When TiAlMo5 (Fmm2, no. 42) (external pressure of 6 GPa) is calculated with HSE12, the density of states within about 0.2 eV of the Fermi level is 0.459 states/eV per atom.

We ran rev-vdW-DF2 on GeC2N2Se2 (P-1) (remark: doubtful) and found that its mean electron mass is 0.78 electron masses.